DFT results

DFT-PBE gives Ge1 Mg1 Sc1 (P63/mmc) a volume of 19.2 Å³/atom. DFT-PBEsol gives cubic Rb2SiF6 (Fm-3m) (+1% uniaxial strain along [001]) a volume of 16.5 Å³/atom.